When Ti5Te4 (tetragonal, I4/m) at ambient pressure is measured, a = 10.164, c = 3.772 Å. When tetragonal Ti$_5$Te$_4$ in No. 87 (4 GPa) is calculated with PBE, the lattice constant a is 10.05 Å, the lattice constant c is 3.650 Å, the density is 6.754 g/cm³, the mean distance to the nearest neighbour is 2.763 Å, the shortest distance from Ti to its first shell of neighbours is 2.745 Å and the longest distance from Ti to its first shell of neighbours is 2.914 Å.
We ran PBEsol on α-CaGe$_2$ (biaxial ε$_∥$ = +1%, (0001) plane) and found that its lattice constant a is 4.033 Å, its lattice constant c is 9.968 Å, its density is 4.383 g/cm³, its mean distance to the nearest neighbour is 2.698 Å, its shortest distance from Ge to its first shell of neighbours is 2.560 Å and its longest distance from Ge to its first shell of neighbours is 2.560 Å.